| Compound | Symmetry | Method | Result |
|---|---|---|---|
| L21 MnFe₂Si | - | MS0 | density of states within about 0.2 eV of the Fermi level 0.892 states/eV per atom; mean Fermi velocity 1.439 10⁵ m/s; spin polarisation near the Fermi level 99.99 %; largest spin moment on one atom 2.446 μB |
| ordered GaAs₀.₄Sb₀.₆ | R3̄m | LDA | density of states within about 0.2 eV of the Fermi level 0.472 states/eV per atom |
| LaAuGa2 | R-3m | HSE06 | density of states within about 0.2 eV of the Fermi level 0.381 states/eV per atom; mean Fermi velocity 6.950 10⁵ m/s; shear modulus (Hill average) 40.41 GPa; Young's modulus (Hill average) 103.5 GPa; elastic constant C11 162.3 GPa; elastic constant C12 63.34 GPa |
| V3Co | Pm-3n | WC | density of states within about 0.2 eV of the Fermi level 0.802 states/eV per atom |